Simulation summary

isolated Rh adatom at the B-type step (triangular microfacet) on Ru(0001) | transition-state theory on RPBE with PBEsol's prefactor (remark: the same calculation in r2SCAN+rVV10 missed its lab check on barriers; the prefactor is assumed, and may be tenfold off) | exchange-mediated step-descent rate per path, 25 °C 1.2 s⁻¹ | exchange-mediated step-descent rate per path, 100 °C 380 s⁻¹ | exchange-mediated step-descent rate per path, 250 °C 270000 s⁻¹ | exchange-mediated step-descent rate per path, 400 °C 1e+07 s⁻¹
alpha-Al2O3 (space group R-3c, No. 167), H_i-Ge_Al associate, charge -1, C3 symmetry, local vibrational mode: the highest of 2, mainly a stretch of Ge-H | r2SCAN (remark: rough, as the stretch pulls hard on its neighbours) | harmonic vibrational frequency 2570 1/cm | harmonic LVM frequency ω after D-for-H substitution at the defect 1829 1/cm
amorphous InGaZnO4 (cooled at 270 K/ps), O atom (bonded to 1 In, 1 Ga and 2 Zn; 3.62 Å from the defect) at interstitial H (charge +1; as a hydroxyl; nearest metals Zn at 2.3 Å, In at 2.6 Å, Ga at 2.6 Å, Zn at 2.7 Å and In at 3.0 Å) | r2SCAN (remark: such values missed their lab check; a learned potential made the glass) | ¹⁷O NMR quadrupolar coupling parameter C_Q 2.81 MHz | asymmetry parameter of the nuclear quadrupole interaction 0.60
Si(111):H with one H per top Si, etch step (*Si)3SiF + H2O2(g) → (*Si)2SiF(OH) + *Si(OH) (H2O2 breaking the Si-Si back bond), surface area of 1.15 nm² per cell | RPBE//r2SCAN+rVV10 (remark: not checked against measurements) | E(product) − E(separated reactants) -2.52 eV